Simulation summary

| Formula | Symmetry | Method | Result |
|---|---|---|---|
| monoclinic AsTe | No. 5 | r2SCAN+rVV10 shifted to the HSE06 gap | n (λ = 589 nm, E at 41° to c) 3.42; refractive index at 589 nm in a direction 41° from the a axis 4.87; refractive index for 589 nm light polarised parallel to the b-axis 6.00 |
| triclinic Ca2P2O7·2H2O | - | r2SCAN shifted to the HSE06 gap | n(589 nm) at 32° from the b axis 1.57; refractive index at 589 nm in a direction 48° from the a axis 1.59; n (λ = 589 nm, E at 35° to c) 1.59 |
| triclinic C6H20CuNiO16 | No. 2 | r2SCAN+U+rVV10 shifted to the HSE06 gap | n (λ = 589 nm, E at 43° to c) 1.46; refractive index at 589 nm in a direction 42° from the a axis 1.58; n(589 nm) at 41° from the b axis 1.63 |
| monoclinic Cr2O12Se4Sr | No. 10 | r2SCAN+U shifted to the HSE06 gap | refractive index at 589 nm in a direction 46° from the a axis 1.90; n (λ = 589 nm, E at 44° to c) 1.92; refractive index for 589 nm light polarised parallel to the b-axis 1.98 |
| orthorhombic potassium tetrathiophosphate | No. 62 | r2SCAN+rVV10 shifted to the HSE06 gap | refractive index along the a axis at 589 nm 1.99; refractive index for 589 nm light polarised parallel to the b-axis 2.00; refractive index along the c axis at 589 nm 1.99 |
| monoclinic Ag2CdGeSe2Te2 | No. 5 | r2SCAN+rVV10 shifted to the HSE06 gap | refractive index for 589 nm light polarised parallel to the b-axis 2.91; refractive index along the c axis at 589 nm 2.92; RI (589 nm, ⊥ bc plane) 3.73 |
| tetragonal BGaLi2O4 | No. 82 | r2SCAN shifted to the HSE06 gap | ordinary index n_o at 589 nm (E ⊥ c) 1.70; refractive index along the c axis at 589 nm 1.72 |
| orthorhombic AgCsPu2S4 | No. 63 | r2SCAN+rVV10 shifted to the HSE06 gap | refractive index along the a axis at 589 nm 3.19; refractive index for 589 nm light polarised parallel to the b-axis 2.46; refractive index along the c axis at 589 nm 2.56 |
| hexagonal BK2O3 | No. 194 | r2SCAN shifted to the HSE06 gap | ordinary index n_o at 589 nm (E ⊥ c) 3.00; refractive index along the c axis at 589 nm 1.49 |
| monoclinic bismuth tantalate | No. 15 | r2SCAN shifted to the HSE06 gap | n (λ = 589 nm, E at 23° to c) 2.03; refractive index for 589 nm light polarised parallel to the b-axis 2.36; refractive index at 589 nm in a direction 45° from the a axis 2.37 |
| trigonal F6GePd | No. 163 | r2SCAN shifted to the HSE06 gap | ordinary index n_o at 589 nm (E ⊥ c) 1.58; refractive index along the c axis at 589 nm 1.60 |
| monoclinic platinum disulfide | No. 14 | r2SCAN+rVV10 shifted to the HSE06 gap | 589 nm index of refraction with vibration direction approximately normal to (100) 2.60; n (λ = 589 nm, E at 3° to c) 3.62; refractive index for 589 nm light polarised parallel to the b-axis 3.64 |